Calculated properties

Si dangling bond (backed by two Si and one O) with B in place of the Si near the interface of Al2O3 on Si(001), interface 2 (lower Si(001) face in contact with Al₂O₃), 0.6 Å into the Si by DFT-HSE06 (remark: one site in one model; this method missed its lab check) -> isotropic 11B hyperfine parameter at the most spin-polarized atom in charge state -1 59.3 MHz